Computed values

r²SCAN gives Mg3Ag2Zn2P4 [P-3m1] a bare plasma frequency ωpl of 1.37 eV, a vF,rms of 3.85 ×10⁵ m/s, a ρλ of 109 ×10⁻¹⁶ Ω m², a minimum unscreened plasma frequency of 0.73 eV, a plasma frequency along the direction where it is highest of 1.60 eV and a ρλ product along the best axis of 82.6 ×10⁻¹⁶ Ω m². r²SCAN gives KEuPd₄ [F-43m, no. 216] an electron occupation of the 4d subshell per palladium atom of 9.4 and a Pd 4d-band center vs. EF (occupied states) of -2.38 eV. r²SCAN gives Tl₃BS₃ [P2₁/m, no. 11] an effective mass of holes at 13° to the c-axis of 0.44 m₀, a hole effective mass along the b axis of 0.53 m₀ and a m* of holes at 13° from the normal to (100) of 2.3 m₀. r²SCAN+U predicts that FeSn₃(PO₄)₆ [R3, no. 146] has a V/N of 13.9 A^3/atom. r²SCAN predicts that ZrZn₂Al₅ [I4/mmm, no. 139] has a spectral position of the reflectivity minimum of 520 nm and a reflectivity at the dip of 58 %. r²SCAN predicts that Y₂MgCu₃Ge₄ [P-4m2, no. 115] has a reflectivity (450 nm) of 50 %, a reflectivity (550 nm) of 51 %, a reflectivity (633 nm) of 54 % and a reflectivity (650 nm) of 54 %. r²SCAN gives YFePd₆ [P4/mmm, no. 123] an electron occupation of the 4d subshell per yttrium atom of 2.0, an Y 4d-band center vs. EF (occupied states) of -2.79 eV, an electron occupation of the 3d subshell per iron atom of 6.3, a Fe 3d-band center vs. EF (occupied states) of -4.09 eV, an electron occupation of the 4d subshell per palladium atom of 9.3 and a Pd 4d-band center vs. EF (occupied states) of -2.70 eV. r²SCAN gives La₂RuB₁₀ [Pbam, no. 55] an unsigned quadrupole coupling constant (QCC) of Ru of 48.6 MHz and a highest Ru NQR frequency of 14.3 MHz.